Calculated properties

PtCu3Al6 (P3m1) by PET-OMat-S (machine-learned potential) => bulk modulus B_0 109 GPa
Hf2GeSiO8 (I-4) by SevenNet-0 (machine-learned potential) => bulk modulus B_0 226 GPa
TiRuCoCu (Pmmm) by MACE-MPA-0 (machine-learned potential) (remark: doubtful: it relaxed to a cell whose proportions differ from the given one's by over 8%) => bulk modulus B_0 201 GPa
CaTa7O9 (P4/mmm), same cell size and shape as BaTa7O9 by PBEsol => bulk modulus B_0 212 GPa
Nb3Ru2Mo2 (R-3m) by HSE06 => bulk modulus B_0 251 GPa
RbMgNaTe2 (I-4m2) by PET-MAD-S 1.6 (machine-learned potential) => bulk modulus B_0 18 GPa
2H-VS2 by r²SCAN+D3(BJ) => bulk modulus B_0 52 GPa
Ba5Sn (P4/mmm) by PBEsol => bulk modulus B_0 11 GPa